Computed values

ZrGeTe (P4/nmm); r2SCAN+rVV10; bulk modulus: 51 GPa